First-principles data

compound	space group	theory	mean Nb Bader volume [Å³]	mean Mo Bader volume [Å³]	mean Mn Bader volume [Å³]
orthorhombic Nb$_3$Mo$_2$Mn	Cmmm	r²SCAN	15.5	18.3	15.1